Q: What does PBEsol give for polar orthorhombic (Pca21) Hf0.5Zr0.5O2 with Ce on 6.25% of the cation sites ((001) film at +3% biaxial strain, one quasi-random Hf15Zr15Ce2O64 cell, uniform polarization reversal with oxygen crossing the cation planes, through Pbcm) (remark: not checked against measurements)?
A: The switching barrier is 158.6 meV per formula unit, the energy of the reversed state relative to the start, with the dopants left in place is 0.1 meV per formula unit and the spontaneous polarization (half the charge switched along c) is 74.2 μC/cm².